Computed values

BaRuGa3 (Pm-3m)
functional: r²SCAN
theoretical band gap Eg: 0.0 eV

Sc2V6O9 (C2/m)
functional: HSE06
theoretical direct gap Eg^dir: 2.57 eV
density ρ: 5.00 g/cc
energy relative to competing phases: 29 meV per atom

RbSbO3 (Pn-3)
functional: r²SCAN+rVV10
bulk modulus B0: 97 GPa

SiC (P63)
functional: r²SCAN
electron effective mass for density of states calculations: 0.66 m_e
hole DOS mass: 0.84 m_e
smallest vertical gap to the next band up among states near the conduction band edge: 0.72 eV
electron effective mass in the lightest direction: 0.32 m_e
largest principal value of the conduction-band effective mass tensor: 0.48 m_e
absolute CBM offset between spin channels: 0.00 eV
observed: SiC (α, wurtzite, P63mc): electron mass 0.6 m_e

RhPt4 (I4/m)
functional: r²SCAN
density ρ: 19.47 g/cc
energy relative to competing phases: 0 meV per atom
cohesive energy: 5.63 eV/atom
DOS(EF): 1.27 per eV per atom

Mg5Tl2In12Si5As4P20 (I-42m)
functional: r²SCAN
magnetic moment: 0.0 μ_B/atom

Rh2Ge3Te3 (R-3)
functional: r²SCAN
theoretical direct gap Eg^dir: 0.49 eV
theoretical SOC-corrected band gap: 0.44 eV

SrBi2Se4 (Pnma), neutral bismuth vacancy (VBi)
functional: r²SCAN+rVV10
ΔM_tot per vacancy: 0.00 μ_B

Mn5Ge4O18 (C2/m)
functional: r²SCAN
bulk modulus B0: 131 GPa

TaMnCo2 (Fm-3m)
functional: r²SCAN
average formation energy E_f for a vacancy set: 2.29 eV

Bi6CdO4(PO4)4 (P-1)
functional: r²SCAN
volume: 13 A^3/atom

LiCuAl2S4 (I-4)
functional: r²SCANh
volume: 19 A^3/atom